Formula  System  Method  Remark  net Bader charge of the reacting Cl atom at the TS [e]
bare Mo(110) slab  reaction MoO2Cl2 → MoO2Cl* + Cl* at a full inhibitor layer of trichloro(propyl)silane (bound by Si(nPr)Cl3 → SiC3H7* + 3 Cl*; 2.0 per nm²), less one molecule per cell,, 1.54 nm² surface unit cell  r²SCAN+rVV10  an unconfirmed saddle; the inhibitors move aside, over an unknown barrier; the reference layer relaxed to a lower form  -0.58